DFT results

MACE-MPA-0 (machine-learned potential) run on Sc4O5 (I4/m) finished: min. optical phonon freq. at Γ (imag. as negative) = 138.2 cm⁻¹
GGA-PBEsol run on intermetallic Co₃Al₄ (R-3m) finished: min. optical phonon freq. at Γ (imag. as negative) = 143.9 cm⁻¹
r²SCAN run on BaMnRhP2 (I-4m2) finished: min. optical phonon freq. at Γ (imag. as negative) = 84.73 cm⁻¹
DFT-LDA run on BiTeSe₄ (P-1) finished: min. optical phonon freq. at Γ (imag. as negative) = 47.66 cm⁻¹
GGA-PBEsol run on intermetallic TiRu₂Pt₂Al₃ (P4mm) finished: min. optical phonon freq. at Γ (imag. as negative) = 72.44 cm⁻¹
MEAM (force field) run on VNi (P4/mmm) finished: min. optical phonon freq. at Γ (imag. as negative) = 205.0 cm⁻¹
PET-OMAD-S (machine-learned potential) run on LaC8 (P6/mmm) finished: min. optical phonon freq. at Γ (imag. as negative) = 79.51 cm⁻¹
GGA-PBEsol run on intermetallic CrIr₅ (Amm2) finished: min. optical phonon freq. at Γ (imag. as negative) = 78.13 cm⁻¹
GGA-PBEsol run on intermetallic Sc₂CoGa (Fm-3m) (remark: not the ground state) finished: min. optical phonon freq. at Γ (imag. as negative) = 74.12 cm⁻¹
GGA-PBEsol run on intermetallic Sc₂GaSn₃ (I4₁/amd) finished: min. optical phonon freq. at Γ (imag. as negative) = 44.13 cm⁻¹
MACE-MPA-0 (machine-learned potential) run on Cu₂NiAsS₄ (I-42m) finished: min. optical phonon freq. at Γ (imag. as negative) = 77.69 cm⁻¹
GGA-PBEsol run on intermetallic TiNiAl₂ (Cmcm) finished: min. optical phonon freq. at Γ (imag. as negative) = 158.8 cm⁻¹
GGA-PBEsol run on intermetallic TiRuRhZn (F-43m) finished: min. optical phonon freq. at Γ (imag. as negative) = 183.6 cm⁻¹
PET-OMat-S+D3(BJ) (machine-learned potential) run on InSe₃ (indium selenide) (P1) finished: min. optical phonon freq. at Γ (imag. as negative) = 32.64 cm⁻¹
PET-OMat-S (machine-learned potential) run on intermetallic CaYRh₂ (P4/mmm) finished: min. optical phonon freq. at Γ (imag. as negative) = 107.1 cm⁻¹
SevenNet-l3i5 (machine-learned potential) run on Ba3Mg2As4 (C2/m) finished: min. optical phonon freq. at Γ (imag. as negative) = 52.91 cm⁻¹